DFT results

LAK on r2SCAN geometries run on a-In–Ga–Zn–O with cation ratio In:Ga:Zn = 5:1:6, O atom (bonded to 4 Zn; 2.72 Å from the defect) at interstitial H (charge -1; as a hydroxyl; nearest metals Zn at 2.4 Å, In at 2.4 Å, Zn at 2.4 Å, In at 2.5 Å and Zn at 2.9 Å) (remark: such values missed their lab check; a learned potential made the glass; the structure isn't a minimum in HSE06; it may ionize in a larger cell; metals trap two of the electrons, and in HSE06 such forms are almost never as stable as charge +1) finished: ¹⁷O quadrupolar coupling constant C_Q = 2.16 MHz